First-principles data

Formula; Symmetry; Case; Theory; Remark; Result
hexagonal Pd2Ge; P-62m; -; AM05; -; E_f -0.60 eV atom⁻¹
hexagonal RbMgBO3; #194; Ge incorporated on the B sublattice (GeB), site fraction 1/6; TPSS; -; "total magnetization of the cell 1 μ_B; maximum atom-resolved spin moment 0.333 μ_B"
InAlCTe; R3m; (11-20) surface, 7.7 Å film; revTPSS; doubtful: it includes the strain energy of another functional's geometry; surface energy γ 0.69 J m⁻²
orthorhombic Ge2N2O; #36; (0 1 0) surface plane, 11.7 Å slab; HSE06@PBE; -; calculated bandgap energy 2.88 eV
monoclinic TiPdSi2; #11; -; DFT (PBEsol); -; E_f -0.55 eV atom⁻¹
BaHCl; -; (100) film, about 9 Å thick, with Sr for the outermost Ba; DFT (PBEsol); -; electron affinity (EA) 1.69 eV
rhombohedral SnZnSSe; #160; 2D sheet, 2-layer; DFT-LDA; doubtful; ionization potential 5.23 eV
monoclinic La2LuScO6; #6; -; MACE-MPA-0 (machine-learned potential); -; E_f -3.64 eV atom⁻¹
monoclinic HfSSe; #11; 2D sheet, 2-layer; optB88-vdW; -; electron affinity (EA) 5.27 eV
demicheleite-(Cl) (bismuth sulfide chloride); -; neutral Cl vacancy (VCl), 24-atom supercell, referenced to the pure elements; revPBE+D3(BJ); doubtful: it includes the strain energy of another functional's geometry; formation energy E_f 3.01 eV
rhombohedral tin triphosphide (SnP3); #166; (10-11) surface plane, 5.4 Å slab; DFT (PBEsol); -; workfunction 4.09 eV
tetragonal NiRu; #123; -; r2SCAN meta-GGA; -; atomic volume 12.1 Å³ per atom
orthorhombic Ti3Cu2Al; #59; (0 1 0) surface plane, 4.2 Å slab; r2SCAN meta-GGA; doubtful: it includes the strain energy of another functional's geometry; surface energy γ 2.17 J m⁻²
tetragonal Sr2CoMnO5; #123; -; DFT (PBE); -; "unit-cell edge length a 5.470 Å; cell parameter along the c axis 3.776 Å; volumetric mass density 5.425 g/cm3; average nearest-neighbour interatomic distance 2.062 Å; mean Sr–neighbor distance (10 nearest neighbors) 2.710 Å"
orthorhombic SrHfSb2Te2; #25; neutral Hf vacancy (VHf), -0.75% biaxial strain in the (100) plane of the ordered structure, 24-atom supercell, referenced to the pure elements; DFT (PBEsol); -; formation energy E_f 2.81 eV
Pb2ZrTiO6; Amm2; (010) surface, 4.0 Å film; DFT (PBEsol); -; surface energy γ 1.10 J m⁻²